DFT results

CoIr<sub>3</sub> (#139) / r2SCAN / CIELAB lightness L* 88 / CIELAB a* -1 / CIELAB b* -1 / chroma C* 1
Hf<sub>5</sub>Rh<sub>3</sub> (#123) / r2SCAN / unscreened plasma energy of the conduction electrons 4.12 eV / lowest unscreened intraband plasma energy over electric-field directions 2.78 eV / lowest plasmon energy 12.98 eV / total solar absorptance of an opaque surface 42 % / T<sub>vis</sub> of a 10 nm film 25 % / spectral extent of optical hyperbolicity 0.00 eV
La<sub>2</sub>Cu<sub>2</sub>Au (#12) / r2SCAN / Fermi-level density of states 0.75 per eV per atom
YTeI (#59) / r2SCAN+rVV10 / K<sub>0</sub> 22 GPa
TaOI<sub>2</sub>Cl (#12) / r2SCAN+rVV10 shifted to the HSE06 gap / n<sub>∞</sub> 2.42 / high-frequency dielectric constant ε<sub>∞</sub> 5.87 / refractive index at 589 nm 2.77 / static electronic birefringence 0.312 / Δn at 589 nm 0.580 / direct absorption onset at α = 1 μm⁻¹ 2.25 eV
LaTiSn<sub>3</sub> (#194) / r2SCAN / interband ε<sub>2</sub> at 0.5 eV 32 / interband ε<sub>2</sub> at 0.75 eV 41 / interband ε<sub>2</sub> at 1 eV 31 / interband ε<sub>2</sub> at 1.25 eV 28 / interband ε<sub>2</sub> at 1.5 eV 23 / interband ε<sub>2</sub> at 2 eV 31
MgAg<sub>3</sub>Zn (#15) / r2SCAN / Bader volume averaged over Mg sites 6.0 Å3 / Bader volume averaged over Ag sites 20.7 Å3 / Bader volume averaged over Zn sites 15.7 Å3
La<sub>5</sub>PtAg<sub>4</sub> (#123) / r2SCAN / number of electrons in occupied 4d states per Ag atom 9.7 / barycentre of the filled part of the Ag 4d band referenced to the Fermi energy -5.08 eV
Bi<sub>3</sub>O<sub>2</sub>(PO<sub>4</sub>)<sub>2</sub> (#2) / r2SCAN / Bader volume averaged over Bi sites 17.2 Å3 / Bader volume averaged over P sites 2.8 Å3 / Bader volume averaged over O sites 13.9 Å3
Tl2AgSnTe4 (C2) / r2SCAN+rVV10 / NN Ag–Te separation 2.78 angstrom / NN Sn–Te separation 2.78 angstrom / NN Tl–Te separation 3.14 angstrom
Na<sub>2</sub>Cu(C<sub>5</sub>O<sub>5</sub>)<sub>2</sub>·6H<sub>2</sub>O (#2) / r2SCAN+rVV10 shifted to the HSE06 gap / direct absorption onset at α = 1 μm⁻¹ 2.82 eV / calculated offset of the absorption onset above the band gap 0.18 eV / direct absorption onset at α = 10 μm⁻¹ 3.45 eV / 589 nm absorption coefficient due to k-conserving transitions 0.00 per μm / η<sub>max</sub> of an ideal 0.5 μm thick solar cell (direct transitions only) 5.0 %
Mg<sub>5</sub>Pd<sub>4</sub>Al (#123) / r2SCAN / 400–700 nm absorption cross section per volume of a sphere in water in the small-particle limit 20 μm²/μm³ / 700–1350 nm absorption cross section per volume of a sphere in water in the small-particle limit 3.0 μm²/μm³
Cr<sub>4</sub>Ga<sub>2</sub>CN (#164) / r2SCAN / atomic volume 11.6 Å3/atom
BaSrSeS (#160) / r2SCAN+rVV10 / m* of holes parallel to the (001) plane 0.96 m_e / m<sub>h</sub>* along c 0.95 m_e
Nb<sub>5</sub>W<sub>5</sub>Mo<sub>2</sub> (#12) / r2SCAN / Re ε<sub>r</sub> at 633 nm wavelength -3.2 / imaginary part of the dielectric constant at a wavelength of 633 nm 24
Ba<sub>3</sub>Cu<sub>2</sub>Ag<sub>4</sub> (#12) / r2SCAN / 450 nm reflectance 49 % / 550 nm reflectance 55 % / 633 nm reflectance 57 % / 650 nm reflectance 58 %
La6MgCo3 (Cmc21) / r2SCAN / ρ × λ (worst axis) 60.7 ×10⁻¹⁶ Ω m²
Y<sub>6</sub>CSe<sub>5</sub> (#12) / HSE06 / calculated electronic band gap 0.00 eV
K<sub>5</sub>LiO<sub>2</sub>S (#123) / r2SCAN+rVV10 / energy separation between the two highest valence bands 0.00 eV
Ba<sub>3</sub>Ca<sub>2</sub>Mg<sub>2</sub>Au<sub>4</sub> (#164) / r2SCAN / atomic volume 32.3 Å3/atom
AgZrF<sub>6</sub> (#2) / HSE06 / magnitude of the largest Ag magnetic moment within atomic spheres 0.68 μ_B
CaMg<sub>2</sub>Zn (#129) / r2SCAN / NN Mg–Zn separation 2.85 angstrom / NN Ca–Zn separation 3.09 angstrom
Ba8Mg2Au (C2/m) / r2SCAN / ρ × λ (worst axis) 71.4 ×10⁻¹⁶ Ω m² / charge-current spin polarization P<sub>j</sub> 30 %
InAsO<sub>3</sub> (#160) / r2SCAN / in-plane (ab) electron effective mass 0.45 m_e / c-axis electron effective mass 0.62 m_e